DFT results

| compound | symmetry | method | shear modulus [GPa] | Young's modulus [GPa] | Poisson's ratio σ | crystal density [g/cm³] | bulk modulus B [GPa] | Ranganathan–Ostoja-Starzewski anisotropy index |
|---|---|---|---|---|---|---|---|---|
| orthorhombic Ga5P3Se2S | Pmm2, no. 25 | r2SCAN | 36.6 | 91.5 | 0.25 | 4.34 | 60.6 | 0.92 |
| monoclinic CuMg5O6 | C2/m, no. 12 | r2SCAN | 110 | 271 | 0.23 | 4.16 | 164 | 0.43 |
| C14 Laves phase NbFe2 | P63/mmc | r2SCAN | 93.3 | 237 | 0.27 | 8.25 | 174 | 0.11 |
| monoclinic Cr2Ni6Pd | C2/m, no. 12 | r2SCAN | 91.0 | 235 | 0.29 | 9.05 | 189 | 0.95 |
| MnV2S6 | C2/m | r²SCAN+rVV10 | 22.8 | 58.2 | 0.27 | 3.53 | 34.8 | 6.8 |
| tetragonal HfZr2In | P4/mmm, no. 123 | r2SCAN | 58.4 | 147 | 0.26 | 8.97 | 103 | 0.72 |
| rhombohedral Nb2Ni3Si | R-3m, no. 166 | r2SCAN | 123 | 312 | 0.27 | 8.36 | 224 | 0.01 |
| tetragonal indium(II) oxide (InO) | I4/mmm, no. 139 | r2SCAN | 27.4 | 75.0 | 0.37 | 5.97 | 96.3 | 6.7 |